{"formula": "CuSn₄ intermetallic", "sg": "Ccce", "case": "(110) surface plane, 8.3 Å thick film", "xc": "DFT (PBE)", "near-Fermi-level density of states (DOS, window half-width ≈ 0.2 eV) [states/eV per atom]": 0.399}
{"formula": "RhCo₂ intermetallic", "sg": "P3̄m1", "case": "(101̄0) surface plane, 11.3 Å thick film", "xc": "DFT (PBEsol)", "near-Fermi-level density of states (DOS, window half-width ≈ 0.2 eV) [states/eV per atom]": 1.307, "spin polarisation near the Fermi level [%]": -48.20, "maximum spin magnetic moment on a single atom [Bohr magnetons]": 1.953}
{"formula": "Ge₂RhVTe₆", "sg": "R3", "case": "two-dimensional structure, thickness of 2 layers", "xc": "PBE+D3(BJ)", "near-Fermi-level density of states (DOS, window half-width ≈ 0.2 eV) [states/eV per atom]": 0.468, "spin polarisation near the Fermi level [%]": 86.90, "maximum spin magnetic moment on a single atom [Bohr magnetons]": 1.937}
{"formula": "TiMo3N2", "sg": "Imm2", "case": "(010) surface, 8.4 Å film", "xc": "DFT (PBEsol)", "near-Fermi-level density of states (DOS, window half-width ≈ 0.2 eV) [states/eV per atom]": 0.606}
{"formula": "CoCu", "sg": "R-3m", "case": "(11-20) surface, 7.5 Å film", "xc": "PBE+rVV10L", "near-Fermi-level density of states (DOS, window half-width ≈ 0.2 eV) [states/eV per atom]": 1.069, "spin polarisation near the Fermi level [%]": -65.01, "maximum spin magnetic moment on a single atom [Bohr magnetons]": 1.841}
{"formula": "TiSnSSe3", "sg": "Pm", "case": "sheet, 1 layer", "xc": "r2SCAN+D3(BJ)", "near-Fermi-level density of states (DOS, window half-width ≈ 0.2 eV) [states/eV per atom]": 0.174}
{"formula": "InGaTe2", "sg": "R-3m", "case": "(11-20) surface, 6.3 Å film", "xc": "MS2", "near-Fermi-level density of states (DOS, window half-width ≈ 0.2 eV) [states/eV per atom]": 0.270}
{"formula": "TiWCP", "sg": "R3m", "case": "(11-20) surface, 9.4 Å film", "xc": "DFT (PBEsol)", "near-Fermi-level density of states (DOS, window half-width ≈ 0.2 eV) [states/eV per atom]": 0.638}